Computed values

| compound | space group | system | theory | result |
|---|---|---|---|---|
| ordered In0.75Al0.25N | Cm | under biaxial strain of -1.5% in the (001) plane | RPBE | average volume per atom 14.8 Å3/atom |
| Sn2PbBaO6 | Amm2 | under biaxial strain of -1% in the (001) plane | DFT-r2SCAN | electron band mass 0.26 mₑ |